Crystal  Symmetry  Case  Theory  Remark  Result
RhPdNiAl  F-43m  -  PBEsol  -  density of states within about 0.4 eV of the Fermi level 1.171 states/eV per atom; spin polarisation near the Fermi level -42.87 %; largest spin moment on one atom 0.588 μB
NbSn3TiS10  P3m1  neutral sulfur monovacancy (site 1 of 10), simulation box of 45 atoms  LDA  -  density of states within about 0.4 eV of the Fermi level 0.257 states/eV per atom
AlCuIrMg  F-43m  -  HSE06  doubtful: the k-mesh, or the interpolation on it, may be too coarse  density of states within about 0.4 eV of the Fermi level 0.309 states/eV per atom
Zn4Au3Ba2Ge  P-4m2  -  BLYP  -  density of states within about 0.4 eV of the Fermi level 0.460 states/eV per atom
Zr2Hf2S7Te  Pm  chlorine replacing sulfur (site 3 of 7), substitution level 1/14  HISS  -  density of states within about 0.4 eV of the Fermi level 0.227 states/eV per atom
Ga5PtCa  P4/mmm  zinc replacing gallium (12-fold site), substitution level 1/20  HSE06  -  density of states within about 0.4 eV of the Fermi level 0.255 states/eV per atom
Pb3PdBa  Fmm2  -  PBEsol  -  density of states within about 0.4 eV of the Fermi level 0.383 states/eV per atom
Y4GaTeSe2  P2/m  neutral Ga-on-Se antisite (site 2 of 2), 32-atom cell  PBEsol  -  density of states within about 0.4 eV of the Fermi level 0.395 states/eV per atom
Nb5W2  I4/mmm  neutral W vacancy, 35-atom cell  MS0  -  density of states within about 0.4 eV of the Fermi level 1.057 states/eV per atom
Ca2Pt3InGa4  P-4m2  neutral Pt-on-Ga antisite (site 1 of 3), 30-atom cell  r2SCAN  -  density of states within about 0.4 eV of the Fermi level 0.421 states/eV per atom
Pt4MoVSi6  Pm  neutral nitrogen interstitial, simulation box of 24 atoms  HSEsol  -  density of states within about 0.4 eV of the Fermi level 0.123 states/eV per atom; spin polarisation near the Fermi level -5.99 %; net spin moment of the cell 0.749 μB; largest spin moment on one atom 0.661 μB
Cu2LaF8  I422  -  r2SCAN  -  density of states within about 0.4 eV of the Fermi level 0.250 states/eV per atom; spin polarisation near the Fermi level 99.53 %; largest spin moment on one atom 0.401 μB
La2Pt2In  P4/mbm  -  WC+SOC  -  density of states within about 0.4 eV of the Fermi level 0.647 states/eV per atom
Ni2Pt3Co  Cmmm  -  PBEsol+SOC  -  density of states within about 0.4 eV of the Fermi level 1.373 states/eV per atom; largest spin moment on one atom 1.847 μB; largest orbital moment on one atom, in size 0.087 μB
PdIr3Ca2Ge4  P-4m2  neutral oxygen interstitial, simulation box of 30 atoms  r2SCAN  -  density of states within about 0.4 eV of the Fermi level 0.441 states/eV per atom
ZnCu3Mg2  P6_3/mmc  aluminum replacing zinc, substitution level 1/6  r2SCAN  -  density of states within about 0.4 eV of the Fermi level 0.316 states/eV per atom